First-principles data

Task: estimate the rev-vdW-DF2 result for MoO2(NH)* dissociation to MoO2* + NH* on β-Mo2N(001) (Mo/N termination).
Answer: stretched Mo-N bond length in the TS geometry (bond breaking) 2.79 Å, ν_imag of the transition state (magnitude, slab frozen) 142 cm-1, net charge on the adsorbate at the saddle point (Bader partitioning) -1.62 e and ZPVE correction to the forward barrier height -0.03 eV